Calculated properties

[DFT (r2SCAN)] ZrNSe in P-3m1, trigonal: ρ = 5.91 g/cm³, cohesive energy of the solid = 5.72 eV atom⁻¹, electronic density of states at the Fermi level N(E_F) = 0.195 per eV per atom
[hybrid DFT (HSE06)] CsWO2F3 in Imma, orthorhombic: calculated min. direct gap = 5.81 eV
[DD-r2SCANH with spin-orbit coupling] GaNH2 in P-3m1: calculated bandgap = 5.9 eV
[DFT (r2SCAN)] KHgF3 in Pm-3m, cubic: magnetization M = 0.0 μB per atom